Computed values

Within PBEsol on HSE06 geometries, interstitial H (charge +1; 1.7 Å into the amorphous SiO2 from the interface; nearest its centre are H at 0.0 Å, O at 1.0 Å and O at 1.8 Å) in a stack of monoclinic HfO2(001) on amorphous SiO2 (remark: atoms' shifts narrowly missed their lab check; one small model of the interface) is found to have an initial-state ΔBE(O 1s) due to the defect (single atom, lower ΔBE of 2 site types 3.2 Å from defect center) of 0.28 eV and a defect-induced initial-state O 1s binding-energy shift for one atom 3.2 Å from the defect center (higher-valued of 2 site types at that distance) of 0.44 eV. Within PBEsol on r2SCAN geometries, Si on Hf's site (3.1 Å into the monoclinic HfO2(010) from the electrode's outer plane; nearest its centre are Si at 0.0 Å, O at 1.6 Å and O at 1.6 Å) in a stack of MIM structure with a monoclinic HfO₂(010) dielectric and TiN(001) electrodes (remark: atoms' shifts narrowly missed their lab check; one small model of the interface; the stack has a lower, rebuilt form; includes a wider rearrangement of the stack) is found to have a defect-induced initial-state O 1s binding-energy shift averaged over 2 atoms 3.3 Å from the defect center of -0.06 eV, an initial-state Hf 4f binding energy shift due to the defect, for a single atom 3.3 Å from the defect centre of 0.12 eV, a defect-induced initial-state Hf 4f binding-energy shift for one atom 3.4 Å from the defect center (3rd highest value among 3 site types at that distance) of 0.17 eV, an initial-state Hf 4f core-level shift (CLS) in binding energy due to the defect for a single atom at 3.4 Å from its centre (2nd highest in value of 3 inequivalent sites there) of 0.23 eV, an initial-state contribution to the defect-induced Hf 4f binding-energy shift ΔEB of an individual atom 3.4 Å from the defect center (algebraically largest of 3 distinct shifts at that distance) of 0.52 eV and an initial-state ΔBE(O 1s) due to the defect (single atom, lower ΔBE of 2 site types 3.4 Å from defect center) of -0.09 eV. Within PBEsol on HSE06 geometries, interstitial H (charge -1; 2.5 Å into the amorphous SiO2 from the interface; nearest its centre are H at 0.0 Å, Si at 1.4 Å and O at 2.3 Å) in a stack of a-ZrO₂-coated a-SiO₂ (remark: atoms' shifts narrowly missed their lab check; one small model of the interface) is found to have an initial-state O 1s binding energy shift due to the defect, for a single atom 3.4 Å from the defect centre of -0.05 eV, an initial-state O 1s binding energy shift due to the defect, for a single atom 3.7 Å from the defect centre of -0.04 eV and an initial-state O 1s binding energy shift due to the defect, for a single atom 3.8 Å from the defect centre of -0.31 eV. Within PBEsol on HSE06 geometries, interstitial H (charge -1; 1.1 Å into the β-Ga2O3 from the interface; nearest its centre are H at 0.0 Å, Ga at 1.6 Å and Ga at 2.1 Å) in a stack of amorphous SiO2 on β-Ga2O3(-201) (remark: atoms' shifts narrowly missed their lab check; one small model of the interface; includes a wider rearrangement of the stack; a lower structure may be missing) is found to have a defect-induced initial-state O 1s binding-energy shift for one atom 2.8 Å from the defect center (3rd highest value among 3 site types at that distance) of -0.69 eV, an initial-state O 1s core-level shift (CLS) in binding energy due to the defect for a single atom at 2.8 Å from its centre (2nd highest in value of 3 inequivalent sites there) of -0.60 eV, an initial-state contribution to the defect-induced O 1s binding-energy shift ΔEB of an individual atom 2.8 Å from the defect center (algebraically largest of 3 distinct shifts at that distance) of -0.20 eV, a defect-induced initial-state O 1s binding-energy shift averaged over 2 atoms 2.9 Å from the defect center of -0.15 eV, an initial-state O 1s binding energy shift due to the defect, for a single atom 3.0 Å from the defect centre of -0.10 eV and an initial-state O 1s binding energy shift due to the defect, for a single atom 3.1 Å from the defect centre of -1.69 eV. Within PBEsol on HSE06 geometries, a Si dangling bond (backed by one Ge, one O and one Si) with added Br (charge 0; 0.2 Å into the Si0.75Ge0.25 from the Si0.75Ge0.25/SiO2 interface at the channel's upper face; nearest its centre are Si at 1.1 Å, Br at 1.1 Å and O at 2.4 Å) in a stack of HfO2/SiO2 on Si0.75Ge0.25(001) strained to Si (remark: atoms' shifts narrowly missed their lab check; one small model of the interface; the alloy is an ordered stand-in) is found to have an initial-state O 1s binding energy shift due to the defect, for a single atom 3.4 Å from the defect centre of 0.00 eV, an initial-state Si 2p binding energy shift due to the defect, for a single atom 3.6 Å from the defect centre of -0.03 eV, an initial-state Si 2p binding energy shift due to the defect, for a single atom 3.7 Å from the defect centre of 0.01 eV, an initial-state O 1s binding energy shift due to the defect, for a single atom 3.8 Å from the defect centre of -0.04 eV, an initial-state Si 2p binding energy shift due to the defect, for a single atom 3.8 Å from the defect centre of -0.01 eV and an initial-state O 1s binding energy shift due to the defect, for a single atom 3.9 Å from the defect centre of -0.06 eV. Within PBEsol on HSE06 geometries, a Si dangling bond (backed by three O) with Sb in place of the Si (charge 0; 3.0 Å into the amorphous SiO2 from the interface; nearest its centre are Sb at 0.0 Å, O at 1.9 Å and O at 1.9 Å) in a stack of (001)Si/SiO₂ structure (remark: atoms' shifts narrowly missed their lab check; one small model of the interface) is found to have an initial-state ΔBE(O 1s) due to the defect (single atom, lower ΔBE of 2 site types 1.9 Å from defect center) of -0.30 eV, a defect-induced initial-state O 1s binding-energy shift for one atom 1.9 Å from the defect center (higher-valued of 2 site types at that distance) of -0.22 eV, an initial-state O 1s binding energy shift due to the defect, for a single atom 2.0 Å from the defect centre of -0.25 eV, an initial-state Si 2p binding energy shift due to the defect, for a single atom 3.3 Å from the defect centre of -0.23 eV, an initial-state Si 2p binding energy shift due to the defect, for a single atom 3.4 Å from the defect centre of -0.20 eV and an initial-state O 1s binding energy shift due to the defect, for a single atom 3.5 Å from the defect centre of 0.13 eV. Within PBEsol on HSE06 geometries, an O vacancy with added N (charge -1; 1.3 Å into the amorphous InGaZnO4 from the interface; nearest its centre are N at 0.0 Å, Ga at 1.9 Å and In at 2.1 Å) in a stack of a-SiO₂-coated a-InGaZnO₄ (remark: atoms' shifts narrowly missed their lab check; one small model of the interface) is found to have an initial-state O 1s binding energy shift due to the defect, for a single atom 3.1 Å from the defect centre of -0.16 eV, a defect-induced initial-state O 1s binding-energy shift averaged over 2 atoms 3.2 Å from the defect center of -0.24 eV, an initial-state O 1s binding energy shift due to the defect, for a single atom 3.3 Å from the defect centre of -0.26 eV, an initial-state ΔBE(O 1s) due to the defect (single atom, lower ΔBE of 2 site types 3.4 Å from defect center) of -0.41 eV, a defect-induced initial-state O 1s binding-energy shift for one atom 3.4 Å from the defect center (higher-valued of 2 site types at that distance) of -0.29 eV and a defect-induced initial-state Si 2p binding-energy shift averaged over 2 atoms 3.5 Å from the defect center of -0.35 eV. Within PBEsol on HSE06 geometries, an O vacancy (charge 0; 2.9 Å into the amorphous HfO2 from the SiO2/HfO2 interface nearest the channel's upper face; nearest its centre are Hf at 2.1 Å, Hf at 2.1 Å and Hf at 2.2 Å) in a stack of HfO2/SiO2 on Si(110) (remark: atoms' shifts narrowly missed their lab check; one small model of the interface) is found to have an initial-state O 1s binding energy shift due to the defect, for a single atom 3.5 Å from the defect centre of -0.07 eV, an initial-state Hf 4f binding energy shift due to the defect, for a single atom 3.7 Å from the defect centre of -0.03 eV, an initial-state O 1s binding energy shift due to the defect, for a single atom 3.7 Å from the defect centre of -0.04 eV and an initial-state O 1s binding energy shift due to the defect, for a single atom 3.8 Å from the defect centre of -0.06 eV. Within PBEsol on HSE06 geometries, an O vacancy (charge 0; 0.8 Å into the β-Ga2O3 from the interface; nearest its centre are Ga at 1.5 Å, Ga at 1.9 Å and Ga at 2.3 Å) in a stack of a-Al₂O₃/β-Ga₂O₃(-201) (remark: atoms' shifts narrowly missed their lab check; one small model of the interface; the glass has partly ordered) is found to have an initial-state O 1s binding energy shift due to the defect, for a single atom 3.2 Å from the defect centre of -0.24 eV, an initial-state Ga 2p binding energy shift due to the defect, for a single atom 3.4 Å from the defect centre of 0.10 eV and an initial-state Ga 2p binding energy shift due to the defect, for a single atom 3.5 Å from the defect centre of 0.02 eV.